r2SCAN+rVV10 run on amorphous Al2O3 with 7.2 F per nm², reaction Hf(MeCp)2Me(OMe) → Hf(MeCp)2(OMe)* + Me* (Hf(MeCp)2Me(OMe) = methoxo(methyl)bis(methylcyclopentadienyl)hafnium), 2.22 nm² cell (remark: a structure isn't fully relaxed; one patch of a glass that a learned potential made; the slab has a lower form) finished: length of the new Hf-F bond in the product = 2.13 Å, length of the new C-Al bond in the product = 1.95 Å